{"compound": "am-InGaZnO4", "system": "In atom (bonded to 6 O; 2.94 Å from the defect) at interstitial H (charge +1; as a hydroxyl; nearest metals Ga at 2.3 Å, In at 2.6 Å, Ga at 2.6 Å, Zn at 2.7 Å and Ga at 2.9 Å)", "method": "HSE06 on r2SCAN geometries", "remark": "such values missed their lab check, which had only other elements; a learned potential made the glass", "¹¹⁵In C_Q [MHz]": -158}